crystal & symmetry & functional & remark & theoretical smallest direct gap [eV] \\
\hline
ordered CuCl0.5I0.5 & R-3m & r²SCAN+D4 & doubtful: the gap is so narrow that the bands may be crossed or inverted & 0.233 \\